First-principles data

## Ga7Ag in Fm-3m, Al substituting for Ga (next to 12 Ga), 1 out of 28
r²SCAN results
density of states within about 0.4 eV of the Fermi level: 0.364 states/eV per atom

## Al5RuW2 in P4/mmm
v2-sregTM results
density of states within about 0.4 eV of the Fermi level: 0.561 states/eV per atom

## Fe3Si in Fm-3m, Mn substituting for Fe (next to 4 Fe and 4 Si), 8.33% Mn
HSE06 results
density of states within about 0.4 eV of the Fermi level: 0.317 states/eV per atom
spin polarisation near the Fermi level: -28.72 %
net spin moment of the cell: 34.12 μB
largest spin moment on one atom: 3.735 μB

## Ni9Fe2Ta in P4/mmm
N12 results
density of states within about 0.4 eV of the Fermi level: 0.871 states/eV per atom
spin polarisation near the Fermi level: -50.50 %
largest spin moment on one atom: 2.885 μB

## YCo2Ge2 in Cmme, Zn substituting for Co (5-fold site), 1 in 12
HSE06 results
density of states within about 0.4 eV of the Fermi level: 0.394 states/eV per atom

## Al6Cu2CoRu in P3m1, neutral Al-site vacancy (site 4 of 6), 40-atom supercell
HSE06 results
density of states within about 0.4 eV of the Fermi level: 0.299 states/eV per atom

## Ga2PdCaGe in I4mm
r²SCAN+rVV10 results
density of states within about 0.4 eV of the Fermi level: 0.281 states/eV per atom

## AlB2-type hafnium diboride in P6/mmm, Mo substituting for Hf, 1 out of 8
r²SCAN+SOC results
density of states within about 0.4 eV of the Fermi level: 0.155 states/eV per atom

## GaAg2BaGe in P4/nmm
r²SCAN results
density of states within about 0.4 eV of the Fermi level: 0.517 states/eV per atom

## Al5N4As in Cm, neutral N-site vacancy (site 1 of 2), 30-atom supercell
HSE06 results
density of states within about 0.4 eV of the Fermi level: 0.070 states/eV per atom

## In3Te in Pnma
OFR2 results
density of states within about 0.4 eV of the Fermi level: 0.366 states/eV per atom

## D022 Pd3Nb in I4/mmm, Si substituting for Pd (site 1 of 2), doped with 16.7% silicon
SCAN results
density of states within about 0.4 eV of the Fermi level: 0.598 states/eV per atom

## Ir2MnHf in Fm-3m
GGA-PBEsol results
remark: doubtful
density of states within about 0.4 eV of the Fermi level: 0.414 states/eV per atom

## Zr5Si3 in Fmmm, Ge substituting for Si (9-fold site), 1 out of 12
HSE06 results
density of states within about 0.4 eV of the Fermi level: 0.700 states/eV per atom

## GaCu3 in Pmmn
r²SCAN results
density of states within about 0.4 eV of the Fermi level: 0.281 states/eV per atom

## Ta3Sn in P4/mmm, neutral Sn-on-Ta antisite (site 2 of 2), 32-atom cell
r²SCAN+SOC results
density of states within about 0.4 eV of the Fermi level: 0.575 states/eV per atom

## Zr3TiC2Sn2 in P3m1, neutral Zr vacancy (site 2 of 3), 32-atom cell
optB88-vdW results
density of states within about 0.4 eV of the Fermi level: 0.382 states/eV per atom

## InRuLa in P31m, neutral In-on-Ru antisite (next to 6 In and 3 La), 27-atom supercell
HSE12s results
density of states within about 0.4 eV of the Fermi level: 0.575 states/eV per atom

## Pd3Se4 in P-1
GGA-PBEsol results
density of states within about 0.4 eV of the Fermi level: 0.485 states/eV per atom

## GaNi6Ta in P4/mmm, neutral Ni-on-Ga antisite, 32-atom supercell
optPBE-vdW results
density of states within about 0.4 eV of the Fermi level: 0.761 states/eV per atom
spin polarisation near the Fermi level: -3.97 %
net spin moment of the cell: 0.384 μB
largest spin moment on one atom: 0.218 μB

## Zn4Sc5Mg in P4/mmm, Ti substituting for Sc (site 3 of 3), 1 out of 20
GGA-PBEsol results
density of states within about 0.4 eV of the Fermi level: 0.900 states/eV per atom
spin polarisation near the Fermi level: 0.56 %
largest spin moment on one atom: 0.777 μB

## Zr4SiC2 in P2_1/m
MS-B86bl results
density of states within about 0.4 eV of the Fermi level: 0.474 states/eV per atom

## AmSb in R-3m, Zr substituting for Am, 1 in 14
PBEsol+SOC results
density of states within about 0.4 eV of the Fermi level: 1.864 states/eV per atom
net spin moment of the cell: 6.014 μB
largest spin moment on one atom: 5.960 μB
largest orbital moment on one atom, in size: 1.072 μB

## PtIn5 in Fmmm, Zn substituting for In (site 2 of 3), 1 in 20
r²SCAN results
density of states within about 0.4 eV of the Fermi level: 0.252 states/eV per atom